[MS2] Ba2Ga2SnGeSb6 (space group No. 6) (remark: doubtful: it includes the strain energy of another functional's geometry): alloy formation enthalpy from the P21/m parent compounds BaGaSnSb3 and BaGaGeSb3 = 2.088 meV atom⁻¹